DFT results

Formula, Symmetry, Case, Functional, Remark, Result, measured
Hg6SSe5, Cm, "V_Hg^0 (site 2 of 6), calculated in a cell of 24 atoms", DFT-PBEsol, -, average outward relaxation of the first-neighbor shell around the defect -0.216 Å; maximum displacement of a host atom from its unrelaxed position 0.234 Å, -
Ag2CdSiS2Se2, C2, "Mg_Ag, 1 out of 8", MACE-MPA-0 (machine-learned potential), -, ΔE_sub -1.65 eV, -
Mo12PtSi3, Pmmm, "C_i^0, 32-site supercell, all Δμ = 0 relative to the elemental phases", PET-MAD-S 1.6 (machine-learned potential), -, formation enthalpy 3.11 eV, -
Ba2PtNi, R3m, "(11-20) surface plane, 4.3 Å thick film", DFT-r2SCAN, -, D(E) averaged from about 0.2 eV below to about 0.2 eV above EF 0.826 states/eV per atom; spin polarization near the Fermi level -25.11 %; maximum local spin moment 0.463 μB, -
Pb3SnSSe3, Cm, "(010) surface plane, 8.5 Å thick film", DFT-HSE06, -, calculated bandgap 1.65 eV, -
Pd8Ag, -, "thin (100)-oriented layer, t_film ≈ 8 Å, surface ∥ parent {110}_cubic, outermost Pd → Co", DFT-PBEsol, -, D(E) averaged from about 0.2 eV below to about 0.2 eV above EF 1.246 states/eV per atom; spin polarization near the Fermi level -77.08 %; maximum local spin moment 2.071 μB, -
Ga3Al4BN8, Cm, "Pb_Ga (site 2 of 2), 1 out of 12", r2SCAN+rVV10, doubtful: it includes the strain energy of another functional's geometry, ΔE_sub 5.40 eV, -
H2MnP2O7, C2/c, "Cr_Mn, 1 out of 4", DFT-r2SCAN, -, a-axis length 7.090 Å; unit-cell parameter b 7.902 Å; lattice parameter c 9.380 Å; average distance from the dopant site to its 6 nearest neighbors 2.195 Å; volume change per atom 0.353 %, -
RaSr2F6, I4/mmm, "(100) surface plane, 4.2 Å thick film", r2SCAN+rVV10, -, specific surface energy 0.58 J m⁻², -
alpha-cristobalite germanium dioxide, P41212, -, DFT-HSE06, -, calculated Eg^dir 5.497 eV, "GeO2 (rutile, P42/mnm): band gap 4.6 eV"
Al8P5As3, Pm, -, GFN1-xTB (tight binding), -, volume per atom 21.4 Å³ per atom, -
Hf4Zr4C7N, Cm, "V_Hf^0 (site 3 of 4), calculated in a cell of 48 atoms", DFT-PBEsol, -, D(E) averaged from about 0.4 eV below to about 0.4 eV above EF 0.286 states/eV per atom, -
Na4LiSbO5, Cm, -, DFT-r2SCAN, doubtful, harmonic mean of the directional hole effective masses 6.466 m₀, -
RbSrSb, P4/nmm, -, DFT-HSE06, -, second-order elastic constant C33 27.02 GPa; second-order elastic constant C44 4.15 GPa; ν_VRH 0.306; vL (polycrystal) 2.699 km/s; transverse acoustic velocity vT in polycrystalline form 1.426 km/s; elastic Debye temperature θD 132.3 K, -
Bi5Se8, F-43m, -, DFT-r2SCAN, -, volume per atom 33.8 Å³ per atom, -
Ba2ZnIn, Fm-3m, "(110) surface plane, 11.6 Å thick film", DFT-r2SCAN, -, D(E) averaged from about 0.2 eV below to about 0.2 eV above EF 0.818 states/eV per atom, -